DFT results

Crystal, Space group, System, Theory, Result
As1 Ga5 In2 P6, P1, "aluminum replacing indium (AlIn) (next to 2 As and 2 P), 1 in 4", DFT-HSE06, calculated maximum gap around the Fermi energy 2.147 eV; calculated electronic gap between occupied and empty levels 2.147 eV
HfZrTi2S8, P-1, -, r2SCAN+D3(BJ), reciprocal of the direction-averaged inverse hole effective mass 0.654 m_0